{"compound": "wurtzite aluminum nitride", "space_group": "P6_3mc, No. 186", "system": "complex of an Y atom occupying an Al lattice site and a Si atom occupying an Al lattice site, charge 0, spin 1/2, about C1 symmetry, nucleus: Al with 4 N at 1.86 to 1.96 Å, 2.97 Å from the atom with the most spin", "method": "r2SCAN on HSE06 geometries", "²⁷Al quadrupolar coupling constant [MHz]": 3.83, "Voronoi spin population of the atom [electrons]": 0.107}
{"compound": "θ-Al2O3", "space_group": "C2/m", "system": "N on O's site next to N on O's site, charge +1, spin 1/2, on the O site with 3 Al at a mean 1.79 Å and the O site with 3 Al at a mean 1.79 Å, about C2h symmetry, nucleus: Al with 3 O at 1.73 to 1.76 Å and 1 N at 1.99 Å, 1.99 Å from the atom with the most spin, mean of 4 alike", "method": "r2SCAN on HSE06 geometries", "remark": "this charge is never the stable one", "²⁷Al quadrupolar coupling constant [MHz]": 12.5, "Voronoi spin population of the atom [electrons]": 0.030}